Computed values

Ga_i at the a-SiO2/a-InGaZnO4 interface (model no. 2) (located 0.9 Å inside the amorphous InGaZnO4 layer from interface 2, coordinated by 5 O at charge +3 and by 3 O + 1 Si at charge +1) was studied in HSE06 hybrid DFT (remark: one site in one model; one charge is only metastable; the glass itself may hold the carrier; includes a wider rearrangement of the stack; not converged with the cell's size; an unsure charge correction; this method missed its lab check), where its (+3/+1) charge transition level above the VBM of amorphous InGaZnO4 equals 2.93 eV, its energy from the +3/+1 transition level up to the amorphous InGaZnO4 CBM equals -0.30 eV, its (+3/+1) charge transition level above the VBM of amorphous SiO2 equals 3.66 eV and its energy from the +3/+1 transition level up to the amorphous SiO2 CBM equals 3.81 eV. V_O–Se complex near the a-Al2O3/a-InGaZnO4 interface (a-InGaZnO4 side of interface 1, d = 0.2 Å) was studied in HISS (remark: one site in one model; a metastable level in HSE06; includes a wider rearrangement of the stack; the same calculation in HSE06 missed its lab check), where its (+1/0) charge transition level above the VBM of amorphous InGaZnO4 equals 2.29 eV. V_O–Cl complex near the a-HfO2/a-InGaZnO4 interface (a-HfO2 side of interface 1, d = 5.7 Å) was studied in HISS (remark: one site in one model; a metastable level in HSE06; the passivant doesn't stay bonded at the defect; the defect moves or rebonds away from this site; includes a wider rearrangement of the stack; its depth differs with its charge; the same calculation in HSE06 missed its lab check), where its (+3/+2) charge transition level above the VBM of amorphous InGaZnO4 equals 2.49 eV.